First-principles data

triclinic barium nickel fluoride (Ba2Ni7F18) (P-1) | r²SCAN+U | rms displacement u_rms of Ba along [100] at T = 298 K: 0.088 Å | r.m.s. amplitude of vibration of barium parallel to the b axis at 298 K: 0.093 Å | rms displacement of Ba along c at 298 K: 0.096 Å | rms displacement u_rms of Ni along [100] at T = 298 K: 0.077 Å | r.m.s. amplitude of vibration of nickel parallel to the b axis at 298 K: 0.077 Å | rms displacement of Ni along c at 298 K: 0.078 Å
rhombohedral CaPd(CO3)2 (R-3) | r2SCAN | specific heat capacity at constant volume cV (T = 298 K): 0.593 J g⁻¹ K⁻¹